DFT results

With HSE06 ΔSCF on r2SCAN+rVV10 geometries, we obtain for a surface Ti atom (bonded to 6 O; 1.5 Å below the adsorbate-free surface's top heavy atom) beside intact adsorbed EtCOOH on surface-hydroxylated anatase TiO2(001) (4.7 OH_t/nm²) (coverage 0.78 per nm²) (remark: the real surface's full reconstruction is left out; its calibration, in a metal, may not carry over; less sure for a transition metal in a compound) a Ti 2p3/2 binding energy (referenced to the vacuum level of the adsorbate-free surface, calibrated to one measured line) of 463.32 eV.